DFT results

1. a single Cu adatom on Co(0001) with In in a quarter of its top layer: RPBE (remark: the added element's arrangement is assumed) distance to the closest Co atom at the energetically most favorable site 2.46 Å, adatom height at the lowest-energy site, relative to the outermost atom of the clean surface 0.96 Å, Bader charge q in the most favorable site -0.09 e, adatom local spin magnetic moment, magnitude, by Hirshfeld analysis at the energetically most favourable site 0.03 μ_B